Computed values

palmierite-type Ba3Nb2O8 (No. 166) by r2SCAN meta-GGA → shear modulus μ 28 GPa, modulus of elasticity 73 GPa